First-principles data

| compound | symmetry | method | volume [Å³ per atom] |
|---|---|---|---|
| Mg3Zn2O5 (magnesium zinc oxide) | Immm, #71 | MACE-MPA-0 (machine-learned potential) | 9.9 |
| PdNa2I2Br4 | I4/mmm, #139 | r²SCAN | 32.6 |